Calculated properties

We ran GGA-PBEsol on the band of the bend of SiH bonded to three Ru (the higher in wavenumber of 2 such; one mode per cell) at the reacting site after the step SiH3(NiPr2) → SiH3* + NiPr2* on clean Ru(0001) (1.0 nm² cell) (remark: such values missed their lab check in r2SCAN+rVV10; the product may have lower forms) and found that its harmonic wavenumber is 590 cm-1. When SnF3–OSn(OH)3 + H3O⁺(aq) (Sn–O acid hydrolysis, SnO2 cluster model) (3 further explicit waters, etchant at 1 mol/L, hydrolysis) is calculated with PBE0-D3(BJ)/SMD//B3LYP-D4 (remark: this method missed its lab check; the change with temperature is unreliable; the metal has fewer neighbors than in many solids, so may react far more easily than its film; the metal may hold too few waters; ωB97M-V's barriers on metals are below measured ones; forms with a further bridge, which can be much lower, were left out), the log10 of the Eyring rate per bond in s⁻¹ (80 °C, 1 mol/L of etchant) is 4.0 and the log10 of the Eyring rate per bond in s⁻¹ (160 °C, 1 mol/L of etchant) is 5.6. When Sn on Hf's site next to Sn on Hf's site in monoclinic HfO2 [P21/c] (charge +1, spin 1/2, about C1 symmetry, nucleus: O with 3 Hf at 2.04 to 2.19 Å, 2.65 Å from the atom with the most spin) is calculated with r2SCAN on HSE06 geometries, the quadrupole coupling eQVzz/h of ¹⁷O is -2.02 MHz and the net spin on the atom (in its Voronoi cell) is 0.106 electrons. When diffusion of the pair of substitutional Cu and a vacancy on Ni sites in bulk MnP-type NiSi is calculated with RPBE (remark: not checked against measurements), the migration barrier is 2.30 eV. When the RhCl(CO)2 adsorbate on the RhAl(110) slab with mixed Al–Rh termination and a pre-existing Al adlayer of 15.8 atoms/nm² (1.01 nm² cell) is calculated with rev-vdW-DF2 (remark: the surface itself rearranges; a bond is so stretched that an adsorbate may be little more than its pieces; an adsorbed state may be short-lived; it may split as it lands), the shortest bond from adsorbate Rh to surface Al is 2.46 Å, the shortest bond from adsorbate Cl to surface Al is 2.18 Å, the longest Rh-C bond length within the adsorbate is 1.94 Å and the C-O bond length within the adsorbate is 1.15 Å. We ran r²SCAN on GaAs (F-43m) at a substitutional Mn doping level of 6.9×10²⁰ cm⁻³ (Ga-site dopant fraction x = 3.12%) (periodic array of neutral dopants, at the undoped r2SCAN lattice, site symmetry -43m) (remark: the same calculation in HSE06 missed its lab check) and found that its change from spin-orbit coupling in the optical effective mass (undoped host with as many holes in rigid bands) is 23 %. When the reaction O-H* + SiMe3(NHSiMe3) + MeNH2 → O-SiMe3* + SiMe3(NH2) + MeNH2 (first ligand exchange) on α-cristobalite SiO2(101) with 4.9 single silanols per nm² (1.63 nm² cell) is calculated with HSE06-D3(BJ)//r2SCAN+rVV10 (remark: r2SCAN+rVV10 missed its lab check on barriers; a higher saddle may lie on the way; a lower path may exist; the saddle covers only a later part of the step; the saddle covers only part of the step), the reverse barrier (from an intermediate) is 0.10 eV. When SiMe3(OMe) adsorbed on Si(111), with one H on each top Si atom (coverage 0.87 per nm², intact) is calculated with CCSD(T)-corrected RPA+rSE//r2SCAN+rVV10 (remark: not checked against measurements), the adsorption energy (negative if bound) is -0.30 eV. We ran optB88-vdW on rev-vdW-DF2 geometries on an ordered monolayer of the amine C12H27N (R-NH2 → RNH2*, R = dodecyl) on clean ZrN(100) surface (4.77 molecules per nm², 1 per cell) (remark: this kind of calculation missed its lab check; such changes were mostly too negative; noisy by about 0.05 eV; its size may be too small, as electrons can leak through the layer) and found that its change in work function on coating is -1.13 eV. When As on Si's site next to a vacancy of Si in 4H-SiC [P63mc] (on the hexagonal site of Si and the quasi-cubic site of Si, net spin 2 μB at charge +1 and 3 μB at charge 0, in a metastable form at charge +1) is calculated with DD-r2SCAN (remark: the same atoms are lower as another defect; may be a broken-symmetry spin state; the spin is unsure; such barriers missed their lab check, and real ones can be far lower), the classical capture barrier from the configuration-coordinate curves (hole capture at charge 0) is 0.34 eV and the Marcus capture barrier (hole capture at charge 0) is 0.37 eV. When the reaction H2S(g) → SH* + H* (dissociative adsorption; SH goes to the Ge adatom and H to the Ge rest atom) at an adatom and the nearest rest atom (bare Ge and bare Ge) on clean Ge(111) 2×2 surface with Ge adatoms (1.66 nm² cell) is calculated with r2SCAN+rVV10, the S-Ge distance at the transition state (a bond that the reaction forms) is 2.57 Å, the H-Ge distance at the transition state (a bond that the reaction forms) is 1.91 Å, the S-H distance at the transition state (a bond that the reaction breaks) is 1.59 Å and the lower bound on the transition state's imaginary frequency is 371 cm-1. We ran CCSD(T)//ωB97X-D3(BJ) on gaseous SnF4(CO) (name: carbonyltetrafluorotin) (remark: not checked against measurements; DFT may falsely share the charge between the ion's pieces) and found that its adiabatic ionization energy (the cation is in loosely held pieces) is 12.46 eV.